First-principles data

## SiSe2 (space group Ibam, No. 72), under 2 GPa
DSH results
calculated minimum direct band gap: 3.231 eV
median optical transition energy: 7.606 eV

## Pd3PtFe4 (space group P4/mmm, No. 123)
vdW-DF-cx results
DOS within ~0.2 eV of EF: 0.697 states/eV per atom
spin polarization P close to the Fermi level: -56.45 %
largest atomic spin magnetic moment: 2.922 Bohr magnetons